| formula | symmetry | functional | result | lab value |
|---|---|---|---|---|
| chalcopyrite CdSiAs2 | I-42d | HSE06+D3 | calculated min. direct gap 1.69 eV; ρ 5.24 g/cm³; energy relative to the most stable decomposition products -47 meV atom⁻¹ | band gap 1.6 eV, density 5.117 g/cm³ (chalcopyrite, X-ray) |
| Ag4Ca7Si4 | No. 71 | r2SCAN | heat of formation -0.44 eV per atom | - |
| strained Si(111) (+0.7%) functionalized with ⅔ monolayer of As and ⅓ monolayer of H | - | PBEsol | grafting energy (ΔE_graft) -0.260 eV per site | - |
| GeK2O6W | No. 225 | r2SCAN | heat of formation -2.10 eV per atom | - |